## stepped Ir(100) surface with a single Zr adatom at a close-packed step
r²SCAN+rVV10 results
remark: this method missed its lab check on metal adatoms
energy change on adsorbing a free atom at the step's foot (negative if bound): -9.253 eV

## a single Mn adatom at a close-packed step of V(110)
PBEsol results
remark: the same calculation in r2SCAN+rVV10 missed its lab check on metal adatoms; functionals disagree on its spin
energy change on adsorbing a free atom at the step's foot (negative if bound): -4.447 eV

## single Bi adatom at an A step (with a square microfacet) of Au(111)
PBEsol results
remark: the same calculation in r2SCAN+rVV10 missed its lab check on metal adatoms
energy change on adsorbing a free atom at the step's foot (negative if bound): -4.015 eV